Simulation summary

We ran HSE06 ΔSCF on r2SCAN geometries on a missing O atom (v<sub>O</sub>) in bromellite (BeO) (charge -2, atom: Be with 3 O at 1.72 to 2.24 Å and 3 Be at 2.03 to 2.23 Å, 1.2 Å from the defect) (remark: such values missed their lab check, which had only other elements) and found that its binding-energy shift of the Be 1s photoemission peak from its position in the defect-free material is -2.85 eV.